DFT results

r²SCAN gives cubic NNb in Fm-3m, No. 225 (under uniaxial tension along [100], all other stress components relaxed) (remark: in r2SCAN the structure is unstable, or nearly so, even before it's strained) a distance between the Nb-N neighbours that the load stretches most (at 0% tensile strain) of 2.206 Å, a distance between the Nb-N neighbours that the load stretches most (at 1% tensile strain) of 2.228 Å, a distance between the Nb-N neighbours that the load stretches most (at 2.5% tensile strain) of 2.261 Å, a distance between the Nb-N neighbours that the load stretches most (at 5% tensile strain) of 2.316 Å, a distance between the Nb-N neighbours that the load stretches most (at 7.5% tensile strain) of 2.371 Å and a distance between the Nb-N neighbours that the load stretches most (at 10% tensile strain) of 2.426 Å.